DFT results

ωB97M-V/C-PCM//B3LYP-D4 predicts that the aqueous cleavage of the Al-N bond of [Al(OH)3-NH2]⁻ (a cluster model of AlN in an alkali) by acid hydrolysis with H3O⁺ (1 M etchant, +3 explicit H2O, hydrolytic cleavage) (remark: this method missed its lab check; includes the metal's uptake of water; the metal may hold too few waters) has a Gibbs energy of the reactant complex relative to the separated reactants (25 °C) of -123.2 kJ/mol, a Gibbs energy of the transition state relative to the separated reactants (Al-N breaks, 25 °C) of -98.6 kJ/mol and a Gibbs energy of the product complex relative to the separated reactants (25 °C) of -143.3 kJ/mol.
transition-state theory on optB88-vdW//r²SCAN+rVV10 predicts that tricarbonyl(2,3-dimethylbutadiene)ruthenium adsorbed on β-Si3N4(0001) with 6.0 OH/nm² and 6.0 NH/nm² (1.50 nm² surface unit cell) (remark: not checked against measurements; the slab has a lower form) has a Arrhenius activation energy of molecular desorption (250 °C) of 0.68 eV, a log10 of the rate constant of molecular desorption in s⁻¹ (150 °C) of 10.1, a log10 of the rate constant of molecular desorption in s⁻¹ (250 °C) of 11.7 and a log10 of the rate constant of molecular desorption in s⁻¹ (350 °C) of 12.8.
rev-vdW-DF2 gives a single Cu-for-Si substitution 0.6 Å beneath the terminating Ni layer of δ-Ni2Si(100) (shortest axis b, longest axis c) a height of Cu above the clean surface's top atoms of -1.01 Å, a displacement of Cu from the lattice site of 0.41 Å, a distance from Cu to the nearest Ni of 2.33 Å, a Bader charge of Cu of -0.01 e and a largest displacement of a host atom of 0.11 Å.
r²SCAN-D4/SMD//B3LYP-D4 gives the aqueous-phase oxidation of GaCl2(H2O)-PH2 (a model cluster for GaP) with H2O2 at the Ga-P bond (multistep oxidation in 1 M etchant with 3 extra explicit solvent waters) (remark: this method missed its lab check; in ωB97M-V/SMD it lies below a neighboring minimum, so is no barrier from that side; includes the metal's uptake of water; the metal may hold too few waters) a Gibbs energy of the second transition state relative to the separated reactants (H transfer, 25 °C) of -334.5 kJ/mol.
LC-ωPBE gives threefold-coordinated Si atom bonded to two N and one O, close to the Si4O5N2/Si(001) interface (4.1 Å into the amorphous Si4O5N2 from interface 1, total charge 0, reaction: Si• + NH3 → Si-NH2 + H) (remark: one path at one site in one model; the bonds that change differ from those named; not checked against measurements) a reverse barrier of 0.26 eV.
HSE06 on r²SCAN geometries gives a Zn atom (bonded to 4 O at 1.97 to 2.06 Å) in amorphous In-Ga-Zn oxide (In:Ga:Zn = 3:1:2) (defect-free, quenched sample 5) (remark: such values missed their lab check; a learned potential made the glass; the sign means little, as η is near 1) a quadrupole coupling C_Q of ⁶⁷Zn of 15.6 MHz.
r²SCAN+rVV10 predicts that zinc blende GaN with Sb on 4.17% of the cation sites (stress-free, one quasi-random Ga46Sb2N48 cell) (remark: not checked against measurements) has an energy relative to the wurtzite phase of 19.2 meV per formula unit.
rev-vdW-DF2 gives cyclo[CH2CH2CHCHCH] adsorbed on Al/Co-terminated CoAl(110) a net Bader charge on the adsorbate of -0.63 e, a work function change on adsorption (one adsorbate per 0.91 nm²) of -0.73 eV and a highest harmonic wavenumber of the adsorbate of 3034 cm-1.
r²SCAN with semicore states predicts that the 96 O atoms in amorphous InGaZnO4 with a low mass density of 5.24 g cm⁻³ (quenched sample no. 1, free of defects) (remark: such values missed their lab check; a learned potential made the glass) has a mean size of the quadrupole coupling C_Q of ¹⁷O (over all) of 4.16 MHz, a mean size of the quadrupole coupling C_Q of ¹⁷O (over the 67 bonded to 3 metals) of 4.80 MHz and a mean size of the quadrupole coupling C_Q of ¹⁷O (over the 29 bonded to 4 metals) of 2.66 MHz.
RPBE on rescaled r²SCAN geometries gives an additional O atom in a-WSi2 (single cell, lowest-energy site, Si neighbors at 1.70, 1.75 and 1.91 Å, no ZPE) (remark: not checked against measurements; a learned potential made the glass) a solution energy at the most stable site (per atom, from triplet O2 gas) of -2.37 eV.
CCSD(T)//PBE0-D3(BJ) gives the gas-phase reaction Al(CH3CH(CH2)CH3)Br2 → Al(CH3)Br2 + CH3CHCH2 (remark: the same calculation in ωB97M-V missed its lab check on main-group barriers) an activation enthalpy at 298 K (one step) of 153.5 kJ/mol.
a mean-field microkinetic model on RPBE//rev-vdW-DF2 (worse than guessing on published processes) gives thermal ALD of NiAl on Al/Ni-terminated NiAl(110) from Ni(acac)2, then AlH(CH3)2 (doses: 10 Pa for 2 s then 100 Pa for 10 s, with 5 s purges, acac: acetylacetonate) (remark: this model missed its lab check; the model has no sink for the precursor's carbon, so any that stays limits growth; saturation is unsure, as dense layers rebuild the surface; no growth of NiAl, with solid C favoured; that may be false, as this functional puts deposition too far uphill; not yet steady) a net Al growth per cycle (300 °C) of 0.022 atoms/nm² and a net Ni growth per cycle (300 °C) of 0.00 atoms/nm².
LC-ωPBE-D3(BJ)/SMD//B3LYP-D4 with no outer waters predicts that the reaction [Co(NH3)4(H2O)2]³⁺ + NH3 ⇌ [Co(NH3)5(H2O)]³⁺ + H2O in aqueous solution (remark: the same calculation in ωB97M-V/SMD missed its lab check; the method's mean absolute error on like measurements is 8.8 log units) has a log10 of the binding constant at 25 °C of 10.0.
PBE0-D3(BJ)//ωB97X-D3(BJ) gives the gas-phase ion-pair formation e⁻ + [AlMe2Cl]2 → AlMe2Cl⁺ + AlMe2Cl⁻ + e⁻ (remark: not checked against measurements) a thermochemical threshold energy at 0 K of 10.30 eV.
transition-state theory on r²SCAN+rVV10 gives the reaction Ru(C6H6)(chd) → C12H13Ru* + H* (by C-H scission; Ru(C6H6)(chd) = (benzene)(1,3-cyclohexadiene)ruthenium) at a full inhibitor layer of bis(dimethylamino)dimethylsilane (bound by SiMe2(NMe2)2 → SiC6H17N2* + ½ H2; 1.9 per nm²), less one molecule per cell, on bare Ru(0001) slab (lateral cell area 1.57 nm², under 10 Pa of gas) (remark: not checked against measurements; a higher saddle may lie on the way; assumes that the H is carried off; with estimated vibrations) a log10 of the net rate per site in s⁻¹, ignoring competing reactions (150 °C) of 4.2, a log10 of the net rate per site in s⁻¹, ignoring competing reactions (250 °C) of 4.2 and a log10 of the net rate per site in s⁻¹, ignoring competing reactions (350 °C) of 4.1.
DD-r²SCAN + one-dimensional multiphonon theory with HSE06 coupling gives a defect pair of boron on the germanium site and the silicon vacancy in zinc-blende SiGe (chemically ordered alloy, total spin moment of 2 μ_B in the -1 charge state and 1 μ_B in the -2 charge state) (remark: the spin is unsure; the pair isn't bound at some charges; the carrier changes its orbital on the way; from an extrapolated curve; other routes probably dominate; such values missed their lab check badly, and real capture can be far faster) a direct multiphonon capture cross-section at 300 K (hole capture at charge -2) of 5.2e-24 cm².
r²SCAN on HSE06 geometries predicts that a defect pair of oxygen on the nitrogen site and the gallium vacancy in wurtzite GaN in P63mc (q = +1, S = 3/2, approximate Cs symmetry) (remark: a state with opposed spins is lower; the ground state is unsure) has a net spin on all the Ga atoms of -0.04 electrons, a net spin on all the N atoms of 3.03 electrons and a net spin on all the O atoms of 0.02 electrons.
ωB97X-D3(BJ) gives gaseous NI3⁻ (doublet, anion of: nitrogen triiodide) a harmonic wavenumber (mode 1 of 6 in ascending order) of 20 cm-1, a harmonic wavenumber (mode 2 of 6 in ascending order) of 49 cm-1, a harmonic wavenumber (mode 3 of 6 in ascending order) of 120 cm-1, a harmonic wavenumber (mode 4 of 6 in ascending order) of 290 cm-1, a harmonic wavenumber (mode 5 of 6 in ascending order) of 328 cm-1 and a harmonic wavenumber (mode 6 of 6 in ascending order) of 364 cm-1.
rev-vdW-DF2 gives SiH4* + Br* → SiH3* + HBr* on Si-terminated tetragonal MoSi2(112) (remark: not checked against measurements) a reaction energy (each species adsorbed separately) of 0.71 eV.
scalar-relativistic ωB97M-V predicts that the manganese–tungsten neutral-atom pair in isolation (lowest state found, referenced to the free atoms) (remark: not checked against measurements; lacks spin-orbit coupling, which matters here) has an interaction energy (1.6 Å apart) of 3.705 eV, an interaction energy (1.8 Å apart) of 0.871 eV and an interaction energy (2 Å apart) of -0.243 eV.
B2GP-PLYP-D3(BJ)//ωB97X-D3(BJ) gives the gas-phase dissociation SeH(SMe) → SeH + SMe (remark: not checked against measurements) a bond dissociation energy at 0 K of 2.28 eV.
transition-state theory on rev-vdW-DF2//r²SCAN+rVV10 predicts that HfI4 adsorbed on a full inhibitor layer of bis(dimethylamino)dimethylsilane (bound by SiMe2(NMe2)2 + H* → SiC4H12N* + C2H7N; 2.1 per nm²), less one molecule per cell, on amorphous SiO2 surface bearing 4.1 OH groups per nm² (1.45 nm² surface unit cell) (remark: not checked against measurements; one patch of a glass that a learned potential made; the reference layer relaxed to a lower form; the slab has a lower form; with estimated vibrations) has a Arrhenius activation energy of molecular desorption (250 °C) of 0.56 eV, a log10 of the rate constant of molecular desorption in s⁻¹ (150 °C) of 11.7 and a log10 of the rate constant of molecular desorption in s⁻¹ (250 °C) of 13.0.
rev-vdW-DF2 gives a 4-layer stack of WSe2 in AbA BcB AbA BcB stacking (sites lettered from the bottom, anions in capitals, doped by two symmetric gates, carriers at 300 K, atoms held fixed) (remark: not checked against measurements) a share of the carriers on layer 3 from the bottom with 1×10¹³ holes per cm² of 0.35, a share of the carriers on layer 4 from the bottom with 1×10¹³ holes per cm² of 0.12, a share of the carriers on layer 1 from the bottom with 0.3×10¹³ holes per cm² of 0.11, a share of the carriers on layer 2 from the bottom with 0.3×10¹³ holes per cm² of 0.43, a share of the carriers on layer 3 from the bottom with 0.3×10¹³ holes per cm² of 0.36 and a share of the carriers on layer 4 from the bottom with 0.3×10¹³ holes per cm² of 0.10.
DFT (LDA) gives polar orthorhombic Hf0.5Zr0.5O2 (space group Pca2_1) with 3.12% of the cations replaced by Lu and 3.12% by Ta (unstressed, a single quasi-random Hf15Zr15LuTaO64 supercell, uniform P reversal in which polar and spacer layers trade places) (remark: not checked against measurements) an energy of the reversed state relative to the start, with the dopants left in place of -0.3 meV per formula unit and a spontaneous polarization (half the charge switched along c) of 56.5 μC/cm².